HgB2C8P8 (space group P-3m1); rVV10; mean electron effective mass 1.20 m_e
NaAgCdSnS4 (space group I-4); BLYP; mean electron effective mass 0.18 m_e
AgGaTeS (space group I212121); DFT (PBEsol); mean electron effective mass 0.08 m_e
KSnH (space group Ama2); r2SCAN meta-GGA; mean electron effective mass 0.47 m_e